Simulation summary

We ran HSE06 ΔSCF on r2SCAN geometries on an O atom (neighbours In at 2.17 Å (which has 5 O), In at 2.19 Å (5 O), In at 2.26 Å (4 O), In at 2.32 Å (5 O); 2.41 Å from the defect) at an O vacancy (charge 0; the missing O was bonded to 3 In; nearest metals In at 1.6 Å, In at 1.8 Å, In at 2.3 Å, Ga at 3.6 Å and In at 3.8 Å) in a-InGaO (In:Ga = 3:1) (remark: not checked against measurements; a learned potential made the glass) and found that its O 1s core-level binding energy shift relative to the O average in the defect-free film is 0.19 eV.

When N occupying a lattice site of Si with additional H near the interface between a film of Si₄O₅N₂ and its Si(001) substrate (2.1 Å into the Si from interface 1) is calculated with HSE06 hybrid DFT (remark: one site in one model; the passivant doesn't stay bonded at the defect), the M_tot (spin) for charge state +1 is 1 μ_B and the Hirshfeld spin on the main spin-bearing atom, Si, q = +1 is 0.48 μ_B.

When the reaction Rh(Cp)* + H* → Rh* + CpH* on Rh(100) is calculated with harmonic transition-state theory on optB88-vdW//rev-vdW-DF2 (remark: the same calculation in rev-vdW-DF2 missed its lab check on barriers; only an estimate, as no saddle converged), the log10 of the forward rate constant in site⁻¹ s⁻¹ at 200 °C and unit coverages is -4.2, the log10 of the forward rate constant in site⁻¹ s⁻¹ at 300 °C and unit coverages is -1.3, the log10 of the forward rate constant in site⁻¹ s⁻¹ at 400 °C and unit coverages is 0.7 and the log10 of the reverse rate constant in s⁻¹ at 300 °C, per site at unit coverages is 2.9.

When the homogeneous gas reaction in which RhH(CO)₄ and Zn(C₂H₅)₂ swap ligands to yield Rh(C₂H₅)(CO)₄ and ZnH(C₂H₅) is calculated with ωB97M-V//ωB97X-D3(BJ) (remark: not checked against measurements), the enthalpy of reaction at 298 K is 43.2 kJ mol⁻¹, the ΔG_rxn (100 °C, 1 bar) is 47.3 kJ mol⁻¹, the ΔG_rxn (200 °C, 1 bar) is 47.9 kJ mol⁻¹, the ΔG_rxn (300 °C, 1 bar) is 48.4 kJ mol⁻¹ and the ΔG_rxn (400 °C, 1 bar) is 48.8 kJ mol⁻¹.